Simulation summary

At the r²SCAN+rVV10 level, monoclinic Cu3SF [P2_1/m, #11] shows a formation energy of -0.54 eV/atom.

According to r²SCAN, Fe2TiGa [Fm-3m] has a formation energy of -0.17 eV/atom.

According to r²SCAN, tetragonal NaCaBi [P4/nmm, #129] has a formation energy of -0.83 eV/atom.

According to r²SCAN, rhombohedral TaMo2C2 [R-3m, #166] has a formation energy of -0.29 eV/atom.